Simulation summary

Crystal & Space group & Case & Theory & Remark & Result \\
\hline
LuU$_{2}$O$_{2}$Se$_{3}$(001) surface & I4/mmm & - & PET-MAD, on structures that it relaxed and DFT didn't & on the LuSe side of (001), next to Lu & activation energy for dissociative chemisorption of H$_{2}$(g) (ML potential energies and geometries) 0.525 eV; transition-state energy for H$_{2}$ dissociation (MLIP energies and geometries) 0.52 eV; H$_{2}$ dissociation final-state energy E$_{FS}$ (adjacent fragments, ML potential energies and geometries) -1.50 eV \\
CuBe$_{2}$AlTe$_{4}$ & I-42m & - & r²SCAN+rVV10 & - & formation energy per atom -0.41 eV atom⁻¹ \\
Rb3BP2 & C2/c & - & r²SCAN+rVV10 & - & formation energy per atom -0.54 eV atom⁻¹ \\
Li$_{2}$BaP$_{2}$ & I4/mmm & - & DFT (r2SCAN) & - & volume 20.0 Å^3/atom \\
FeGa$_{4}$ & Im-3m & transition: Curie & DFT (r2SCAN) & - & energy cost of spin disorder 209 meV per spin; ratio of spin-disordered to spin-ordered local moment magnitude 87 %; P(spin-disordered) − P(spin-ordered) -0.6 GPa \\
Ag$_{2}$InGaO$_{4}$ & P-3m1 & - & r²SCAN+rVV10 & - & volume 13.2 Å^3/atom \\
NiAs-type vanadium monophosphide(10-10) surface & - & - & r²SCAN+rVV10 & - & E$_{vac}$ − E$_{F}$ 5.06 eV \\
YAgS$_{2}$(11-20) surface & R3m & - & DFT (r2SCAN) & - & E$_{ad}$ (intact H$_{2}$, r2SCAN) -0.18 eV \\
Sc$_{8}$C$_{4}$N & R-3m & - & DFT (r2SCAN) & - & bulk modulus K 111 GPa \\
K$_{3}$Pd$_{3}$P$_{2}$ & R-3m & - & DFT (r2SCAN) & - & total magnetic moment per atom 0.00 Bohr magnetons per atom \\
NbRuP(013) surface & Pnma & - & DFT (r2SCAN) & - & E$_{vac}$ − E$_{F}$ 4.15 eV \\
SrIn & Fdd2 & - & DFT (r2SCAN) & - & total magnetic moment per atom 0.00 Bohr magnetons per atom \\
CaPtSb & Pnma & - & r²SCAN+rVV10 & - & bulk modulus K 95 GPa \\
1T-nickel ditelluride & P-3m1 & - & optB86b-vdW & - & total magnetic moment per atom 0.00 Bohr magnetons per atom \\
Sr$_{4}$Fe$_{3}$O$_{10}$ & I4/mmm & - & r²SCAN+U & - & elastic shear modulus 85 GPa; tensile modulus 214 GPa \\
Li$_{3}$Cu$_{6}$Al & P2$_{1}$/m & - & DFT-PBEsol & - & bulk modulus K 84 GPa \\